First-principles data

MgPd₃In₂ (space group P3̄m1) | r²SCAN | Pd 4d contribution to N(EF) in states per eV per Pd atom: 0.22 | In 5s contribution to N(EF) in states per eV per In atom: 0.082 | In 5p contribution to N(EF) in states per eV per In atom: 0.42
Pd₁₂PtSn₃ (space group P4/mmm) | r²SCAN | Pd 4d contribution to N(EF) in states per eV per Pd atom: 0.43 | Pt 5d contribution to N(EF) in states per eV per Pt atom: 0.73 | Sn 5s contribution to N(EF) in states per eV per Sn atom: 0.052 | Sn 5p contribution to N(EF) in states per eV per Sn atom: 0.16
Ba₄RhI₂Cl (space group P2/m) | r2SCAN+rVV10 | Ba 5d contribution to N(EF) in states per eV per Ba atom: 0.94 | Rh 4d contribution to N(EF) in states per eV per Rh atom: 0.15 | I 5p contribution to N(EF) in states per eV per I atom: 0.055 | Cl 3p contribution to N(EF) in states per eV per Cl atom: 0.069
La₅Au₂C₂ (space group Pbam) | r²SCAN | La 5d contribution to N(EF) in states per eV per La atom: 0.80 | La 4f contribution to N(EF) in states per eV per La atom: 0.10 | Au 5d contribution to N(EF) in states per eV per Au atom: 0.062 | C 2p contribution to N(EF) in states per eV per C atom: 0.30
CrCo2Ni6 (space group Fmmm) | r²SCAN | Cr 3d contribution to N(EF) in states per eV per Cr atom: 0.68 | Co 3d contribution to N(EF) in states per eV per Co atom: 0.92 | Ni 3d contribution to N(EF) in states per eV per Ni atom: 0.66
Sc4SiAsTe2 (space group P2/m) | r²SCAN | Sc 3d contribution to N(EF) in states per eV per Sc atom: 0.56 | Si 3p contribution to N(EF) in states per eV per Si atom: 0.066 | As 4s contribution to N(EF) in states per eV per As atom: 0.002 | As 4p contribution to N(EF) in states per eV per As atom: 0.040 | Te 5s contribution to N(EF) in states per eV per Te atom: 0.001 | Te 5p contribution to N(EF) in states per eV per Te atom: 0.059
Li₃AmS₃ (space group R3̄) | r²SCAN | Am 6d contribution to N(EF) in states per eV per Am atom: 0.032 | Am 5f contribution to N(EF) in states per eV per Am atom: 1.08 | S 3p contribution to N(EF) in states per eV per S atom: 0.11
SrCu₄SbP₂ (space group P4/mmm) | r²SCAN | Sr 4d contribution to N(EF) in states per eV per Sr atom: 0.12 | Cu 3d contribution to N(EF) in states per eV per Cu atom: 0.15 | Sb 5s contribution to N(EF) in states per eV per Sb atom: 0.029 | Sb 5p contribution to N(EF) in states per eV per Sb atom: 0.60 | P 3p contribution to N(EF) in states per eV per P atom: 0.42
Pu₂Ir₃Zn (space group R3̄m) | r²SCAN | Pu 6d contribution to N(EF) in states per eV per Pu atom: 0.38 | Pu 5f contribution to N(EF) in states per eV per Pu atom: 2.23 | Ir 5d contribution to N(EF) in states per eV per Ir atom: 0.54 | Zn 3d contribution to N(EF) in states per eV per Zn atom: 0.027
ZrCoZnIn (space group F-43m) | r²SCAN | Zr 4d contribution to N(EF) in states per eV per Zr atom: 0.24 | Co 3d contribution to N(EF) in states per eV per Co atom: 0.55 | Zn 3d contribution to N(EF) in states per eV per Zn atom: 0.007 | In 5s contribution to N(EF) in states per eV per In atom: 0.005 | In 5p contribution to N(EF) in states per eV per In atom: 0.087
Y₆Fe₂Ga (space group Immm) | r²SCAN | Y 4d contribution to N(EF) in states per eV per Y atom: 0.66 | Fe 3d contribution to N(EF) in states per eV per Fe atom: 0.54 | Ga 4s contribution to N(EF) in states per eV per Ga atom: 0.025 | Ga 4p contribution to N(EF) in states per eV per Ga atom: 0.29
Nb₃VMo₄ (space group Pmmm) | r²SCAN | Nb 4d contribution to N(EF) in states per eV per Nb atom: 0.37 | V 3d contribution to N(EF) in states per eV per V atom: 0.62 | Mo 4d contribution to N(EF) in states per eV per Mo atom: 0.51